Computed values

compound  symmetry  theory  result
monoclinic NiCrO₄·H₂O  C2/c  r²SCAN+U  ΔE_f -1.41 eV per atom
tetragonal Sc₂RuIn₂  I4/mmm  r²SCAN  bare Drude plasma energy 4.14 eV; unscreened plasma energy (minimum over polarisation directions) 3.96 eV; lowest plasmon frequency 12.17 eV; plasmonic figure of merit −ε′/ε″ at 633 nm 0.30; solar absorptance of an opaque sample 36 %; luminous transmittance of a 10 nm thick film 15 %
monoclinic Cs₃Nd₂HoTe₆  C2/m  r²SCAN+rVV10 shifted to the HSE06 gap  RI (λ = 589 nm, ⊥ ab plane) 2.63; refractive index for 589 nm light polarised parallel to the b-axis 2.87; refractive index at 589 nm for light polarized along a 2.88
tetragonal HfGeTe  P4/nmm  r²SCAN  worst-axis resistivity scaling figure of merit ρ_0 × λ 244 ×10⁻¹⁶ Ω m²